Simulation summary

At the r²SCAN level, the (110) surface of Cs2LiTaO4 (space group Pm-3n) (remark: perhaps lowered by a distortion) shows a surface energy of 0.1 J/m². At the Boltzmann equation in the hybrid HSE06 level, MnSiN₂ (space group I-42d, #122) (temperature: 300) shows a mean width of the phonons, as a share of their frequency, at 300 K by the Boltzmann equation in HSE06 of 0.50 % and a share of the lattice thermal conductivity that is tunnelling between modes at 300 K by the Boltzmann equation in HSE06 of 0.29 %. At the r²SCAN level, Sr₂(O₂)F₂ (space group C2/m, #12) shows a density of 4.38 g/cm³, an energy above competing phases of 17 meV/atom and a cohesive energy of 4.97 eV/atom. According to r²SCAN, AgScSe₂ (10-14) (space group R-3m, #166) has a surface energy of 0.3 J/m².